First-principles data

compound	functional	remark	result
film of rutile RuO2 (110) on orthorhombic CaSc2O4 (001)	r2SCAN+rVV10 with HSE06 band edges	this method failed a lab check: a barrier's change between two metals on one substrate	n-type barrier height 3.47 eV; p-type barrier height 1.73 eV
film of Ag on InP (110)	DFT-r2SCAN	-	interface energy E_int 0.81 J/m^2